DFT results

Q: What does DFT (PBE) give for MgTi10H8 (I4/mmm)?
A: The volume is 10.8 Å³/atom.

Task: estimate the hybrid DFT (HSE06) result for Li1 O4 Sb1 Zn1 (Imma, no. 74).
Answer: theoretical band gap 3.39 eV

Task: estimate the r²SCAN+U result for Co2 H2 O10 P2 Pb1 (C2/m, no. 12).
Answer: density 5.36 g/cm³

Q: What does optB86b-vdW give for SiH3F (Cmc21)?
A: The formation energy is -0.77 eV/atom.